MS-PBEl predicts that the (100) surface of Co4Ni (C2/m) (7.1 Å film) (remark: doubtful: it includes the strain energy of another functional's geometry) has a surface formation energy of 2.56 J/m^2.
r²SCAN+SOC predicts that the (001) surface of HfTa5W6 (Immm) (13.7 Å film) (remark: doubtful: it includes the strain energy of another functional's geometry) has a surface formation energy of 3.09 J/m^2.
DFT (LDA) predicts that the Rh₃Sn (101̄0) surface (P6₃/mmc) (film thickness 9.6 Å) (remark: doubtful: it includes the strain energy of another functional's geometry) has a surface formation energy of 1.72 J/m^2.
MACE-MPA-0 (machine-learned potential) predicts that the IrAl₃ (100) surface (P4₂/mnm) (film thickness 6.5 Å) has a surface formation energy of 1.77 J/m^2.
AM05 gives the (010) surface of AuZn5 (P21/m) (8.0 Å film) (remark: doubtful: it includes the strain energy of another functional's geometry) a surface formation energy of 1.52 J/m^2.
DFT-r2SCAN predicts that the SrSnS₂ (100) surface (P2₁/m) (film thickness 12.6 Å) has a surface formation energy of 0.40 J/m^2.
DFT (LDA) predicts that the Sr₂Pb (001) surface (Pnma) (film thickness 10.1 Å) (remark: doubtful: it includes the strain energy of another functional's geometry) has a surface formation energy of 0.70 J/m^2.
DFT-PBEsol gives the (010) surface of Au3In4Sb2 (Immm) (4.7 Å film) a surface formation energy of 0.55 J/m^2.